Computed values

Q: What does MACE-MPA-0 (machine-learned potential) give for Ir5Sn2 (space group P4/mmm)?
A: The G_H is 61.42 GPa, the isotropic Young's modulus in the Voigt–Reuss–Hill (VRH) scheme is 166.1 GPa, the c11 is 255.9 GPa, the c12 is 166.4 GPa, the c13 is 159.9 GPa and the c33 is 210.0 GPa.

Q: What does PBEsol give for Co4Ga (space group I4/m)?
A: The G_H is 79.35 GPa, the isotropic Young's modulus in the Voigt–Reuss–Hill (VRH) scheme is 211.5 GPa, the c11 is 300.6 GPa, the c12 is 154.2 GPa, the c13 is 179.4 GPa and the c33 is 267.1 GPa.

Q: What does MACE-MPA-0 (machine-learned potential) give for V3Mn4Ga (space group R-3m)?
A: The G_H is 112.6 GPa, the isotropic Young's modulus in the Voigt–Reuss–Hill (VRH) scheme is 289.1 GPa, the c11 is 368.7 GPa, the c12 is 145.6 GPa, the c13 is 156.2 GPa and the c33 is 350.8 GPa.

Task: estimate the SevenNet-l3i5+D3(BJ) (machine-learned potential) result for tetragonal SnTiO3 (space group P4mm).
Answer: G_H 37.04 GPa, isotropic Young's modulus in the Voigt–Reuss–Hill (VRH) scheme 94.08 GPa, c11 154.0 GPa, c12 70.72 GPa, c13 43.26 GPa and c33 65.23 GPa

Task: estimate the PET-MAD-S 1.6 (machine-learned potential) result for InAlPSb (space group P-4m2) (on the lattice of InGaPSb).
Answer: G_H 28.89 GPa, isotropic Young's modulus in the Voigt–Reuss–Hill (VRH) scheme 74.48 GPa, c11 102.0 GPa, c12 28.34 GPa, c13 45.67 GPa and c33 86.05 GPa

Q: What does MACE-MPA-0 (machine-learned potential) give for InAl4N2P3 (space group I-4m2)?
A: The G_H is 37.73 GPa, the isotropic Young's modulus in the Voigt–Reuss–Hill (VRH) scheme is 101.4 GPa, the c11 is 161.6 GPa, the c12 is 62.60 GPa, the c13 is 98.37 GPa and the c33 is 135.4 GPa.

Q: What does HSE06 give for Ba6SiGeO2 (space group P4/mmm)?
A: The G_H is 28.52 GPa, the isotropic Young's modulus in the Voigt–Reuss–Hill (VRH) scheme is 69.70 GPa, the c11 is 81.79 GPa, the c12 is 21.78 GPa, the c13 is 21.83 GPa and the c33 is 81.70 GPa.

Task: estimate the MACE-MPA-0 (machine-learned potential) result for Mo3Hf2Ta3C8 (space group P2/m).
Answer: G_H 194.8 GPa, isotropic Young's modulus in the Voigt–Reuss–Hill (VRH) scheme 491.2 GPa, Poisson's ratio (Voigt–Reuss–Hill average) 0.261, longitudinal wave velocity of the polycrystalline aggregate 7.103 km/s, aggregate shear-wave velocity V_S 4.041 km/s and elastic Debye temperature θ_D 598.3 K

Task: estimate the PET-OMat-S (machine-learned potential) result for TlPbIBr2 (space group Cmc2_1).
Answer: G_H 5.79 GPa, isotropic Young's modulus in the Voigt–Reuss–Hill (VRH) scheme 15.40 GPa, Poisson's ratio (Voigt–Reuss–Hill average) 0.331, longitudinal wave velocity of the polycrystalline aggregate 1.960 km/s, aggregate shear-wave velocity V_S 0.986 km/s and elastic Debye temperature θ_D 97.12 K

Q: What does PBEsol give for SrCo2NiF8 (space group P2/m) (remark: not the ground state)?
A: The G_H is 26.97 GPa, the isotropic Young's modulus in the Voigt–Reuss–Hill (VRH) scheme is 71.34 GPa, the largest local spin magnetic moment μ_spin is 2.635 μ_B, the Poisson's ratio (Voigt–Reuss–Hill average) is 0.322, the longitudinal wave velocity of the polycrystalline aggregate is 4.800 km/s and the aggregate shear-wave velocity V_S is 2.458 km/s.

Task: estimate the PET-OMat-S (machine-learned potential) result for HfFe4Ag (space group F-43m).
Answer: G_H 80.41 GPa, isotropic Young's modulus in the Voigt–Reuss–Hill (VRH) scheme 194.5 GPa, c11 204.3 GPa, c12 65.33 GPa, c44 88.65 GPa and Poisson's ratio (Voigt–Reuss–Hill average) 0.210

Task: estimate the SevenNet-l3i5 (machine-learned potential) result for Cd3Zn4Te7 (space group Cm).
Answer: G_H 15.80 GPa, isotropic Young's modulus in the Voigt–Reuss–Hill (VRH) scheme 41.84 GPa, Poisson's ratio (Voigt–Reuss–Hill average) 0.324, longitudinal wave velocity of the polycrystalline aggregate 3.332 km/s, aggregate shear-wave velocity V_S 1.700 km/s and elastic Debye temperature θ_D 177.9 K

Q: What does PET-MAD-S 1.6 (machine-learned potential) give for TiZnBi (space group I4/mmm)?
A: The G_H is 44.29 GPa, the isotropic Young's modulus in the Voigt–Reuss–Hill (VRH) scheme is 111.4 GPa, the c11 is 123.5 GPa, the c12 is 57.27 GPa, the c13 is 44.47 GPa and the c33 is 151.6 GPa.

Task: estimate the MACE-MPA-0 (machine-learned potential) result for Hf2TaWCr8 (space group P-4m2).
Answer: G_H 68.68 GPa, isotropic Young's modulus in the Voigt–Reuss–Hill (VRH) scheme 184.4 GPa, c11 294.9 GPa, c12 134.4 GPa, c13 157.6 GPa and c33 272.3 GPa

Task: estimate the PBEsol result for CdZn2S2Se (space group R3m).
Answer: G_H 24.26 GPa, isotropic Young's modulus in the Voigt–Reuss–Hill (VRH) scheme 64.83 GPa, c11 97.98 GPa, c12 48.76 GPa and c13 43.28 GPa

Task: estimate the PET-OMat-S (machine-learned potential) result for W2RuCo5 (space group Amm2).
Answer: G_H 136.0 GPa, isotropic Young's modulus in the Voigt–Reuss–Hill (VRH) scheme 347.0 GPa, Poisson's ratio (Voigt–Reuss–Hill average) 0.275, longitudinal wave velocity of the polycrystalline aggregate 5.777 km/s, aggregate shear-wave velocity V_S 3.217 km/s and elastic Debye temperature θ_D 465.2 K

Q: What does PET-MAD-S 1.6 (machine-learned potential) give for Ca4ZnTe5 (space group R-3m)?
A: The G_H is 7.43 GPa, the isotropic Young's modulus in the Voigt–Reuss–Hill (VRH) scheme is 21.06 GPa, the c11 is 53.20 GPa, the c12 is 43.28 GPa, the c13 is 29.18 GPa and the c33 is 72.35 GPa.

Task: estimate the PET-OMat-S (machine-learned potential) result for HgIn4Sb4Te (space group R3m).
Answer: G_H 15.78 GPa, isotropic Young's modulus in the Voigt–Reuss–Hill (VRH) scheme 41.31 GPa, c11 60.50 GPa, c12 24.82 GPa, c13 21.48 GPa and c33 68.27 GPa

Task: estimate the MACE-MPA-0 (machine-learned potential) result for YMn2Ga2 (space group I4/mmm) (remark: not the ground state).
Answer: G_H 32.73 GPa, isotropic Young's modulus in the Voigt–Reuss–Hill (VRH) scheme 86.57 GPa, c11 91.94 GPa, c12 77.45 GPa, c13 63.47 GPa and c33 145.8 GPa

Q: What does MACE-MPA-0 (machine-learned potential) give for Ni7Au2 (space group P-31m)?
A: The G_H is 64.67 GPa, the isotropic Young's modulus in the Voigt–Reuss–Hill (VRH) scheme is 172.5 GPa, the c11 is 279.2 GPa, the c12 is 138.4 GPa, the c13 is 106.0 GPa and the c33 is 296.3 GPa.

Q: What does PET-OMat-S (machine-learned potential) give for K4Ca4AsP3 (space group P-1)?
A: The G_H is 10.65 GPa, the isotropic Young's modulus in the Voigt–Reuss–Hill (VRH) scheme is 27.67 GPa, the highest Gamma-point phonon wavenumber of the calculated cell is 261.6 cm⁻¹, the relative energy vs. I4mm ordering is -0.097 meV per atom, the Poisson's ratio (Voigt–Reuss–Hill average) is 0.299 and the longitudinal wave velocity of the polycrystalline aggregate is 4.232 km/s.

Q: What does SevenNet-0 (machine-learned potential) give for MoNi5 (space group Cmmm)?
A: The G_H is 65.35 GPa, the isotropic Young's modulus in the Voigt–Reuss–Hill (VRH) scheme is 178.9 GPa, the Poisson's ratio (Voigt–Reuss–Hill average) is 0.369, the longitudinal wave velocity of the polycrystalline aggregate is 5.808 km/s, the aggregate shear-wave velocity V_S is 2.646 km/s and the elastic Debye temperature θ_D is 392.9 K.

Task: estimate the r2SCAN result for TiPtPb (space group F-43m).
Answer: G_H 47.08 GPa, isotropic Young's modulus in the Voigt–Reuss–Hill (VRH) scheme 126.6 GPa, c11 189.1 GPa, c12 108.9 GPa and c44 52.39 GPa

Q: What does PET-OMat-S (machine-learned potential) give for V3Mn4Si (space group R-3m)?
A: The G_H is 120.2 GPa, the isotropic Young's modulus in the Voigt–Reuss–Hill (VRH) scheme is 302.6 GPa, the c11 is 367.7 GPa, the c12 is 129.4 GPa, the c13 is 135.0 GPa and the c33 is 346.6 GPa.